| Compound | Symmetry | lab value | Functional | Remark | Calculated E_gap [eV] |
|---|---|---|---|---|---|
| Ag2(NO3)Cl | Pnma | - | DFT-HSE06 | - | 3.25 |
| MoSiO4 | P-1 | - | DFT-HSE06 | - | 3.22 |
| PbZnF6 | R-3 | - | r2SCAN+rVV10 | - | 2.53 |
| PbBiOF3 | Pmm2 | - | DFT-HSE06 | - | 3.69 |
| Tl4SnSe3 | I4cm | - | DFT-HSE06 | - | 0.56 |
| InC2N3 | Ama2 | - | DFT-HSE06 | - | 2.47 |
| CuPt-ordered In0.5Al0.5P | R3m | In0.5Al0.5P (alloy, F-43m): smallest direct gap 2.61 eV (film, 6e+17 carriers per cm³, p-type cladding layer in laser structure, photoreflectance) | r2SCAN+rVV10 | - | 1.62 |
| pyrochlore Lu2Ti2O7 | - | - | DFT-r2SCAN | - | 3.07 |
| NdAgSb2 | P4/nmm | - | r2SCAN+rVV10 | 4f levels left out | 0.00 |
| Ca2PF | Pmmn | - | GW (G0W0 from r2SCAN) | - | 2.55 |
| La2CdS4 | I-42d | La2CdS4 (Th3P4 type, I-43d): optical gap 2.6 eV (approximate, optical absorption) | HSE06 with spin-orbit coupling | - | 2.70 |
| Ag2TiCl6 | P-31m | - | r2SCAN+rVV10 | - | 1.41 |